{"formula": "Al₂MoTi₃", "sg": "P3̄m1, trigonal", "xc": "EAM (force field)", "second-order elastic constant C44 [GPa]": 24.77, "VRH Poisson's ratio": 0.365, "longitudinal sound speed in the polycrystalline material [km/s]": 5.612, "vt (polycrystal) [km/s]": 2.587, "elastic Debye temperature θD [K]": 333.0}
{"formula": "TaNb2Sb3", "sg": "I41md", "xc": "PBEsol", "second-order elastic constant C44 [GPa]": 65.44, "VRH Poisson's ratio": 0.299, "longitudinal sound speed in the polycrystalline material [km/s]": 4.843, "vt (polycrystal) [km/s]": 2.591, "elastic Debye temperature θD [K]": 313.9}
{"formula": "Mg2Cd2ZnTe5", "sg": "R3m", "xc": "PET-OMAD-S (machine-learned potential)", "second-order elastic constant C44 [GPa]": 10.79, "VRH Poisson's ratio": 0.350, "longitudinal sound speed in the polycrystalline material [km/s]": 3.368, "vt (polycrystal) [km/s]": 1.619, "elastic Debye temperature θD [K]": 169.7}
{"formula": "Fe2Co3Ni", "sg": "P4mm", "xc": "EAM (force field)", "second-order elastic constant C44 [GPa]": 104.1, "VRH Poisson's ratio": 0.347, "longitudinal sound speed in the polycrystalline material [km/s]": 5.077, "vt (polycrystal) [km/s]": 2.460, "elastic Debye temperature θD [K]": 367.1}